DFT results

Pd4Te3SeI8 [Cm] by HSE06+D3(BJ) (remark: doubtful: it includes the strain energy of another functional's geometry) -> formation energy -0.5 eV/atom
ordered Mg0.25Zn0.75Se [#9] by r²SCAN -> hole mass (harmonic mean over directions) 0.369 m_e, energy relative to the Cm order with 42% unlike pairs -1.218 meV/atom
MnFeSn [#62] by optPBE-vdW -> density of states within about 0.4 eV of the Fermi level 0.788 states/eV per atom, spin polarisation near the Fermi level -36.58 %, largest spin moment on one atom 2.690 μB
Ca2PtAu [Amm2], +1.2% uniaxial strain along [100] by GGA-PBEsol -> lowest optical phonon at the zone centre (negative if imaginary) 67.80 cm⁻¹
InCrGaF6 [#5] by rMS-RPBEl -> magnetic moment 0.4 μB/atom
LiGaSTe [#9] by WC -> electron effective mass 0.26 m_e
RbCrSe2O8 [#147] by TASK -> largest spin moment on one atom 3.030 μB
CoNi2Ga [P4/mmm] by GGA-PBEsol -> magnetocrystalline anisotropy per volume (positive for an easy axis) 1.222 MJ/m³, orbital moment of the most magnetic element 0.085 μB, Poisson's ratio (Hill average) 0.336